DFT results

| formula | space group | theory | mean separation ⟨d⟩ between zirconium and its 2 closest neighbors [Å] | mean separation ⟨d⟩ between hafnium and its 2 closest neighbors [Å] |
|---|---|---|---|---|
| Hf3Zr3C2P2 | Cm | DFT-r2SCAN | 2.320 | 2.273 |